Within r2SCAN, cubic Co7Hf4Si4 in P-43m is found to have a cell volume per atom of 13.4 Å³ per atom. PbSbF7 in P21 was studied in r2SCAN, where its magnetization M equals 0.00 μ_B/atom. Interstitial Cl in Mg3WO6 in Ia-3 was studied in the study of a defect (r2SCAN, against HSE06's band edges), where its defect formation enthalpy at mid-gap E_F under the growth conditions most favourable to the defect equals 3.29 eV and its mid-gap formation enthalpy ΔH_f of the Cl interstitial (Δμ_Cl = 0 relative to the element) equals 2.09 eV. Within r2SCAN, Cs2Rh3Se4 in Fmmm (remark: the magnetic order is undecided) is found to have a maximum local magnetic moment of 0.74 μB, a saturation magnetic polarisation J_s of 0.00 T and a ferromagnetic stabilization energy relative to the lowest competing magnetic order of 0.0 meV per magnetic atom. Within r2SCAN, Ti2Ir3Al in P-3m1 is found to have a D_calc of 13.29 g/cm3, an energy relative to competing phases of 106 meV/atom, an E_coh per atom of 6.65 eV/atom and an electronic DOS g(E_F) of 0.66 per eV per atom. Within r2SCAN, a neutral Se vacancy in wurtzite MgSe in P63mc is found to have a vacancy formation energy of the most electronegative element of 4.57 eV and a vacancy-induced Δμ_tot of 0.00 μB. Within r2SCAN, orthorhombic ordered MnCoNiGe0.25Si0.75 in Cmmm is found to have a shear modulus of elasticity of 96 GPa and a Young's modulus (Y) of 247 GPa. Within r2SCAN, triclinic AlAsGe15Hf7O48 in P1 (non-spin-polarized) is found to have a D_calc of 5.40 g/cm3 and an E_coh per atom of 5.73 eV/atom. A neutral Cu-site vacancy in orthorhombic CuGe3KNa2Si in Pmn2_1 (Cu-rich regime) was studied in r2SCAN, where its defect formation energy equals 1.09 eV. orthorhombic B4MoOs in Pmm2 was studied in r2SCAN, where its bulk modulus equals 314 GPa. CaY2HfSe6 in Fdd2 was studied in r2SCAN+rVV10, where its bulk modulus equals 46 GPa. Within r2SCAN, trigonal B4Ge2Hf3 in P-3m1 is found to have an E_form of -0.73 eV/atom. Within r2SCAN+rVV10, the orthorhombic O2Ru(101) surface in Pnma is found to have a surface energy of 1.19 J/m2. Within r2SCAN, Na3LiMg2Zn2F12 in I41/acd is found to have a D_calc of 3.30 g/cm3 and an E_coh per atom of 4.19 eV/atom. trigonal Cl2Yb in P-3m1 was studied in HSE06+D3, where its theoretical direct gap E_g^dir equals 3.24 eV, its theoretical electronic band gap E_g with SOC included equals 2.60 eV, its D_calc equals 4.98 g/cm3 and its energy relative to competing phases equals 56 meV/atom. Experimentally, Cl2Yb (Pbca) has a density of 5.27 g/cm³. the tetragonal Li2MgSe2(102) surface in P4_2/nmc was studied in r2SCAN+rVV10, where its surface energy equals 0.49 J/m2.